Calculated properties

In2SnBr2I2 (P-1), neutral Br interstitial, 35-atom cell, from the pure elements by PBEsol → energy of formation -0.36 eV
Ir<sub>2</sub>AuZn<sub>4</sub> (Cmmm, orthorhombic), neutral V<sub>Au</sub>, supercell size: 28 atoms, reference: pure elements by LDA (remark: doubtful: it includes the strain energy of another functional's geometry) → energy of formation 1.81 eV